- α-cristobalite SiO2 (101) with silanol number αOH = 4.9 nm⁻² (single silanols), surface O atom (bonded to 2 Si, and to Hf of the adsorbate; 1.3 Å below the adsorbate-free surface's top heavy atom) beside intact adsorbed HfCl4, θ = 0.61 nm⁻²: PBEsol ΔSCF on r2SCAN+rVV10 geometries (remark: its lab check passed, but had no case like this) O 1s binding energy (referenced to the vacuum level of the adsorbate-free surface, calibrated to one measured line) 538.90 eV, EB(O 1s) − EB(substrate O 1s) 0.96 eV